Calculated properties

[transition-state theory on optB88-vdW//r2SCAN+rVV10] TiN(111), with a full layer of O in the places of the next N, and H on one O in three, carrying the product of O-H* + Mo(MeCp)(CO)2(NO) → O-Mo(CO)2(NO)* + MeCpH, reaction Mo(CO)2(NO)* + H2 → Mo(CO)(NO)(H2)* + CO, 0.93 nm² cell, gas at 10 Pa (remark: not checked against measurements; a higher saddle may lie on the way): Arrhenius activation energy referenced to the adsorbed state at 250 °C = 1.60 eV, decadic logarithm of the rate coefficient in s⁻¹ for reaction out of the adsorbed state at 250 °C = -4.7, base-10 logarithm of the reverse rate coefficient in s⁻¹ at 250 °C = 6.5, log10 of the reaction probability per impingement at T = 250 °C = -17.2